{"formula": "Al4N3As", "sg": "Cm", "xc": "PET-OMat-S (machine-learned potential)", "highest zone-center phonon frequency of the computed cell [cm-1]": 625.3}